First-principles data

Tl3HgZn2F9 (thallium mercury zinc fluoride) (space group P-3m1) / DFT (r2SCAN) / mean Bader effective charge Q_B of Tl 0.89 e / mean Bader effective charge Q_B of Hg 1.31 e / mean Bader effective charge Q_B of Zn 1.52 e / mean Bader effective charge Q_B of F -0.78 e
RbInW2O8 (space group P-3m1) / DFT (r2SCAN) / mean Bader effective charge Q_B of Rb 0.90 e / mean Bader effective charge Q_B of In 2.15 e / mean Bader effective charge Q_B of W 2.97 e / mean Bader effective charge Q_B of O -1.12 e
Lu2WO6 (lutetium tungsten oxide) (space group P2/c) / DFT (r2SCAN) / mean Bader effective charge Q_B of Lu 2.26 e / mean Bader effective charge Q_B of W 3.13 e / mean Bader effective charge Q_B of O -1.27 e
F4 H6 N2 Si1 (space group P21/c) / r2SCAN+rVV10 / mean Bader effective charge Q_B of Si 3.36 e / mean Bader effective charge Q_B of N -1.37 e / mean Bader effective charge Q_B of H 0.48 e / mean Bader effective charge Q_B of F -0.87 e
intermetallic Y3Ga8 (space group C2/m) / DFT (r2SCAN) / mean Bader effective charge Q_B of Y 1.62 e / mean Bader effective charge Q_B of Ga -0.61 e
K2CdAu4S4 (space group Ibam) / DFT (r2SCAN) / mean Bader effective charge Q_B of K 0.84 e / mean Bader effective charge Q_B of Cd 0.94 e / mean Bader effective charge Q_B of Au 0.04 e / mean Bader effective charge Q_B of S -0.69 e
Cu2 Se5 Te2 (space group C2/m) / r2SCAN+rVV10 / mean Bader effective charge Q_B of Cu 0.44 e / mean Bader effective charge Q_B of Te 0.69 e / mean Bader effective charge Q_B of Se -0.45 e
intermetallic V3Mn (space group Pm-3n) / DFT (r2SCAN) / mean Bader effective charge Q_B of V 0.36 e / mean Bader effective charge Q_B of Mn -1.08 e
intermetallic MgAu8Sn2 (space group Immm) / DFT (r2SCAN) / mean Bader effective charge Q_B of Mg 1.66 e / mean Bader effective charge Q_B of Au -0.41 e / mean Bader effective charge Q_B of Sn 0.80 e
Ge1 P1 S1 (space group Pnna) / r2SCAN+rVV10 / mean Bader effective charge Q_B of Ge 1.02 e / mean Bader effective charge Q_B of P -0.28 e / mean Bader effective charge Q_B of S -0.74 e
SrPdAl (space group P4/nmm) / DFT (r2SCAN) / mean Bader effective charge Q_B of Sr 1.27 e / mean Bader effective charge Q_B of Pd -2.66 e / mean Bader effective charge Q_B of Al 1.39 e
CsCl-type TiRe / DFT (r2SCAN) / mean Bader effective charge Q_B of Ti 1.34 e / mean Bader effective charge Q_B of Re -1.34 e